transition-state theory on rev-vdW-DF2//r2SCAN+rVV10 run on bare TiN(100), MoCl5 adsorbed on a full inhibitor layer of 1,2-ethanedithiol (bound by ethanedithiol → C2H5S2* + ½ H2; 3.4 per nm²), 1.78 nm² cell, gas at 10 Pa (remark: not checked against measurements; it binds more strongly between the inhibitors; its electronic state is in doubt; the adsorbed precursor is ionized, so this holds only at about one per cell; the reference layer relaxed to a lower form; with estimated vibrations) finished: common logarithm of the fraction of sites occupied by the intact molecule at equilibrium at 400 °C, disregarding reactions = -2.7
r2SCAN+rVV10 run on amorphous HfO₂ surface with an OH density of 6.7 nm⁻², tetrakis(dimethylamido)hafnium adsorbed on a full inhibitor layer of butyl(dimethylamino)dimethylsilane (bound by SiMe2(nBu)(NMe2) + H* → SiC6H15* + C2H7N; 2.5 per nm²), 1.19 nm² supercell (remark: one patch of a glass that a learned potential made) finished: min. d(H···H) between adsorbate and inhibitor = 2.13 Å, h(Hf) of the precursor above the uppermost heavy atom of the unperturbed layer = 0.9 Å, net Bader charge on the adsorbed molecule = 0.01 e
ωB97M-V//r2SCAN+rVV10 run on O-Co(CO)₂*-modified a-SiO₂ (4.1 OH per square nanometre), the chemisorbed product of O-H* + CoCp(CO)2 → O-Co(CO)₂* + CpH, H2 adsorbed, 1.45 nm² supercell (remark: not checked against measurements; one patch of a glass that a learned potential made; the precursor's own reaction is doubtful; the slab has a lower form) finished: adsorption energy for molecular (undissociated) adsorption, negative if favourable = -0.04 eV
r2SCAN+rVV10 run on bare W(110), reaction MoCp2H2 → MoH(C5H5)2* + H* (MoCp2H2 = bis(cyclopentadienyl)dihydridomolybdenum) at a full inhibitor layer of aniline (bound by aniline → C6H6N* + ½ H2; 2.7 per nm²), less one molecule per cell,, 1.48 nm² cell (remark: not checked against measurements; from a constrained structure, not a true saddle) finished: transition-state level, with the zero of energy at the separated reactants = -1.64 eV, activation barrier relative to the adsorbed state = 0.12 eV, change in transition-state energy due to the inhibitor (inhibited − uninhibited, most favorable site on each) = 3.42 eV
optB88-vdW//r2SCAN+rVV10 run on amorphous Si₃N₄ with 4.3×10¹⁴ cm⁻² NH₂ and 4.3×10¹⁴ cm⁻² NH, reaction N-H* + Ru(EtCp)2 → N-Ru(EtCp)* + EtCpH (Ru(EtCp)2 = bis(ethylcyclopentadienyl)ruthenium) at a full inhibitor layer of 1,2-ethanedithiol (bound by ethanedithiol + NH2* → C2H5S2* + NH3; 3.4 per nm²), 1.16 nm² supercell (remark: not checked against measurements; its edge-sharing tetrahedra may be unusually reactive; one patch of a glass that a learned potential made; the reference layer relaxed to a lower form; the slab has a lower form) finished: energy of the adsorbed products relative to the separated reactants = 1.63 eV
transition-state theory on rev-vdW-DF2//r2SCAN+rVV10 run on bare ruthenium(0001), reaction Hf(NMe2)4 → C8H23HfN4* + H* (by C-H scission; Hf(NMe2)4 = tetrakis(dimethylamido)hafnium) at a full inhibitor layer of p-toluidine (bound by toluidine → C7H8N* + ½ H2; 1.9 per nm²), less one molecule per cell,, at a gas pressure of 10 Pa, in a 1.57 nm² simulation cell (remark: not checked against measurements; with estimated vibrations) finished: kB T² d ln k/dT for the reaction from the adsorbed state at 250 °C = 0.25 eV, log10 of the forward rate constant from the adsorbed state (s⁻¹) at 250 °C = 10.7, log10(k_−1/s⁻¹) for the reverse step at 250 °C = 5.7, log10 of the probability of reaction per gas-surface collision at 250 °C = 0.0
optB88-vdW//r2SCAN+rVV10 run on bare copper(111), bis(diethylamino)silane adsorbed on a full inhibitor layer of aniline (bound by aniline → C6H6N* + ½ H2; 5.4 per nm²), 1.48 nm² supercell (remark: not checked against measurements) finished: adsorption energy for molecular (undissociated) adsorption, negative if favourable = -0.76 eV
transition-state theory on rev-vdW-DF2//r2SCAN+rVV10 run on distorted cubic TaN(100), bare, reaction [C2H5O]* + HfCl4 → Cl* + [C2H5O]HfCl3 at a full inhibitor layer of ethanol (bound by EtOH → C2H5O* + ½ H2; 7.8 per nm²), less one molecule per cell,, at a gas pressure of 10 Pa, in a 1.54 nm² simulation cell (remark: not checked against measurements; a higher saddle may lie on the way; an unconfirmed saddle; its electronic state is in doubt; the ideal slab's distortion is peculiar to this cell; with estimated vibrations) finished: kB T² d ln k/dT for the reaction from the adsorbed state at 250 °C = 2.62 eV, log10 of the forward rate constant from the adsorbed state (s⁻¹) at 250 °C = -13.6, log10 of the probability of reaction per gas-surface collision at 250 °C = -28.0